interface between Ni (111) and β-gallia-structured Ga2O3 (100)
functional: r²SCAN+rVV10 with HSE06 band edges
Ec − EF at the interface: 0.54 eV
measured: Ni on Ga2O3: Schottky barrier for electrons 1.13 eV (film, XPS)

Rh2Si on top of Si (110), with Y segregated at the interface
functional: r²SCAN with HSE06 band edges
remark: this method failed its lab check
Ec − EF at the interface: 0.55 eV
EF − Ev at the interface: 0.57 eV

PdIn on top of AlN (000-1)
functional: r²SCAN with HSE06 band edges
remark: this method failed its lab check
Ec − EF at the interface: 3.74 eV
EF − Ev at the interface: 1.87 eV

α-Ti3SiC2 (10-12)/stannite Cu2CdGeTe4 (001) contact
functional: r²SCAN+rVV10 with HSE06 band edges
remark: this method failed a lab check: a barrier's change between two metals on one substrate
Ec − EF at the interface: 0.41 eV
EF − Ev at the interface: 0.12 eV

tetragonal TiH2 (101)/cubic Rb2O (111) contact
functional: r²SCAN+rVV10 with HSE06 band edges
remark: this method failed a lab check: a barrier's change between two metals on one substrate
Ec − EF at the interface: 2.02 eV
EF − Ev at the interface: 0.73 eV

L12 Ni3Si (111)/tetragonal LaCuOSe (101) contact
functional: r²SCAN+rVV10 with HSE06 band edges
remark: this method failed a lab check: a barrier's change between two metals on one substrate
Ec − EF at the interface: 1.43 eV
EF − Ev at the interface: 1.19 eV

IrSi on top of Si (110), with Sb segregated at the interface
functional: r²SCAN with HSE06 band edges
remark: this method failed its lab check
Ec − EF at the interface: 0.41 eV
EF − Ev at the interface: 0.71 eV

Fd-3m PrMg2(100) on P-4m2 AlGaAs2(001) [zincblende (100)]
functional: r²SCAN+rVV10 with HSE06 band edges
remark: this method failed a lab check: a barrier's change between two metals on one substrate; 4f levels left out
Ec − EF at the interface: 0.83 eV
EF − Ev at the interface: 0.92 eV

rock-salt TbAs (100)/tetragonal HgCdTe2 (001) [zincblende (100)] contact
functional: r²SCAN+rVV10 with HSE06 band edges
remark: this method failed a lab check: a barrier's change between two metals on one substrate; 4f levels left out
Ec − EF at the interface: -0.11 eV
EF − Ev at the interface: 0.55 eV

α-Pt2Si (101)/tetragonal Ba4As2O (001) contact
functional: r²SCAN+rVV10 with HSE06 band edges
remark: this method failed a lab check: a barrier's change between two metals on one substrate
Ec − EF at the interface: 0.57 eV
EF − Ev at the interface: 0.56 eV

VRh3 on AlGaAs2(110)
functional: r²SCAN with HSE06 band edges
remark: this method failed its lab check
Ec − EF at the interface: 0.78 eV
EF − Ev at the interface: 0.96 eV

Mo3S4 on top of Si (110)
functional: r²SCAN with HSE06 band edges
remark: this method failed its lab check
Ec − EF at the interface: 0.18 eV
EF − Ev at the interface: 0.94 eV

α-Ti3SiC2 (0001)/monoclinic LaNbO4 (110) contact
functional: r²SCAN+rVV10 with HSE06 band edges
remark: this method failed a lab check: a barrier's change between two metals on one substrate
Ec − EF at the interface: 0.70 eV
EF − Ev at the interface: 4.56 eV

orthorhombic HfSi (110)/half-Heusler HoNiSb (110) contact
functional: r²SCAN+rVV10 with HSE06 band edges
remark: this method failed a lab check: a barrier's change between two metals on one substrate; 4f levels left out
Ec − EF at the interface: 0.07 eV
EF − Ev at the interface: 0.34 eV

interface between Re (0001) and polar orthorhombic hafnia-structured ZrO2 (100)
functional: r²SCAN+rVV10 with HSE06 band edges
Ec − EF at the interface: 1.42 eV

cubic NdSe (100)/orthorhombic LaYO3 (001) contact
functional: r²SCAN+rVV10 with HSE06 band edges
remark: this method failed a lab check: a barrier's change between two metals on one substrate; 4f levels left out
Ec − EF at the interface: 2.80 eV
EF − Ev at the interface: 3.56 eV

RuGa on top of 3C-SiC (100)
functional: r²SCAN with HSE06 band edges
remark: this method failed its lab check
Ec − EF at the interface: 1.45 eV
EF − Ev at the interface: 0.78 eV

pyrite CoS2 (100)/cubic Ge (100) contact
functional: r²SCAN+rVV10 with HSE06 band edges
remark: this method failed a lab check: a barrier's change between two metals on one substrate
Ec − EF at the interface: 0.98 eV
EF − Ev at the interface: -0.31 eV

PtSn2 on top of Si (110)
functional: r²SCAN with HSE06 band edges
remark: this method failed its lab check
Ec − EF at the interface: 0.61 eV
EF − Ev at the interface: 0.51 eV

YGa6 on top of diamond (100)
functional: r²SCAN with HSE06 band edges
remark: this method failed its lab check
Ec − EF at the interface: 4.78 eV
EF − Ev at the interface: 0.51 eV

interface between Pt (001) and MgO (001)
functional: r²SCAN+rVV10 with HSE06 band edges
Ec − EF at the interface: 4.20 eV

trigonal Sb2Te (0001)/rock-salt MgO (100) contact
functional: r²SCAN+rVV10 with HSE06 band edges
remark: this method failed a lab check: a barrier's change between two metals on one substrate
Ec − EF at the interface: 4.61 eV
EF − Ev at the interface: 2.09 eV

ZrIr2 on top of AlGaN2 (000-1)
functional: r²SCAN with HSE06 band edges
remark: this method failed its lab check
Ec − EF at the interface: 1.80 eV
EF − Ev at the interface: 2.39 eV

interface between Ag (111) and Sc2Si2O7 (110)
functional: r²SCAN+rVV10 with HSE06 band edges
Ec − EF at the interface: 1.87 eV

Pd on top of AlGaN2 (0001)
functional: r²SCAN with HSE06 band edges
remark: this method failed its lab check
Ec − EF at the interface: 2.31 eV
EF − Ev at the interface: 1.87 eV

AuCu3-type TmIn3 (100)/orthorhombic SrCO3 (101) contact
functional: r²SCAN+rVV10 with HSE06 band edges
remark: this method failed a lab check: a barrier's change between two metals on one substrate; 4f levels left out
Ec − EF at the interface: 1.18 eV
EF − Ev at the interface: 5.22 eV

interface between NiAl (110) and corundum-structured Ga2O3 (11−20)
functional: r²SCAN+rVV10 with HSE06 band edges
Ec − EF at the interface: 0.73 eV

TaC on top of AlGaN2 (0001)
functional: r²SCAN with HSE06 band edges
remark: this method failed its lab check
Ec − EF at the interface: 2.04 eV
EF − Ev at the interface: 2.14 eV

interface between In (101) and MgSiN2 (010)
functional: r²SCAN+rVV10 with HSE06 band edges
Ec − EF at the interface: 2.86 eV

CaSi on InGaAs2(001)
functional: r²SCAN with HSE06 band edges
remark: this method failed a lab check: a barrier's change between two contacts on one III–V crystal; this method failed a lab check: a barrier's change between two nitrides or other such compounds on Si or Ge
Ec − EF at the interface: -0.39 eV
EF − Ev at the interface: 0.91 eV

CsCl-type TbZn (100)/rhombohedral ZnCO3 (10-14) contact
functional: r²SCAN+rVV10 with HSE06 band edges
remark: this method failed a lab check: a barrier's change between two metals on one substrate; 4f levels left out
Ec − EF at the interface: 1.24 eV
EF − Ev at the interface: 4.60 eV

tetragonal Zr2Ni (101)/rhombohedral LiTaO3 (11-20) contact
functional: r²SCAN+rVV10 with HSE06 band edges
remark: this method failed a lab check: a barrier's change between two metals on one substrate
Ec − EF at the interface: 0.48 eV
EF − Ev at the interface: 4.77 eV